| formula | symmetry | method | remark | total magnetic moment per atom [μB/atom] |
|---|---|---|---|---|
| K2O4W | C2/m | r²SCAN | - | 0.00 |
| Cd2SnGeN4 | Pmn21 | HSE | - | 0.00 |
| Be8Cd31IrTe40 | P1 | r²SCAN+rVV10 | - | 0.00 |
| AuMo12O48Sc7 | P1 | r²SCAN | the magnetic order is undecided | 0.03 |
| CaHg7Se32Zn24 | Cm | HSEsol | - | 0.00 |
| Ag7Al5Dy | Imm2 | r²SCAN | 4f moments left out | 0.00 |
| Ge2O7SrZr | C2 | r²SCAN+rVV10 | - | 0.00 |
| Mo2NiP | P21/m | r²SCAN | - | 0.00 |
| Cd4HgTe5 | R3m | HSE06+D3 | - | 0.00 |
| HfZr2 | P6/mmm | r²SCAN | - | 0.00 |
| pyrochlore Lu2O7Sn2 | - | r²SCANh | - | 0.00 |
| Sb3Sc10Te3 | P21/m | r²SCAN+rVV10 | - | 0.00 |